When the body-centered cubic V(311) surface (4.1 Å thin film) is calculated with PBE, the average nearest-neighbor distance is 2.244 Å, the z_max − z_min of the slab's atomic positions is 3.092 Å and the shortest interatomic distance is 2.206 Å.
When InO3Sc [R32, rhombohedral] is calculated with SevenNet-l3i5 (machine-learned potential), the atomic volume is 13 Å³ per atom.
When the (100) surface of Li3PS2Se2 [P-421m] (6.2 Å film) is calculated with PBE, the IP is 5.9 eV.
We ran PET-MAD-S 1.6 (machine-learned potential) on the Cs2FN(100) surface [Imm2, orthorhombic] (7.4 Å thin film) and found that its specific surface energy is -0.1 J/m^2.
When a sheet of Zr4Se4Te3S is calculated with PBE (remark: doubtful), the electron affinity is 4.9 eV.
We ran LDA (VWN) on Cu4Si2Zr3 [P-62m, hexagonal] and found that its density of states within about 0.4 eV of the Fermi energy is 0.420 states/eV per atom.
We ran PBE+D3(BJ) on a freestanding sheet of MoSSe [Imm2, orthorhombic] (2-layer) and found that its electron affinity is 4.1 eV.
When ordered ZnSe0.5Te0.5 [P3m1, trigonal] is calculated with HSE06, the calculated largest Eg near the Fermi energy is 1.485 eV and the calculated energy of the lowest unoccupied state relative to the highest occupied state is 1.485 eV. In the lab, ZnSe0.5Te0.5 (alloy, F-43m) shows a band gap of 2.3 eV.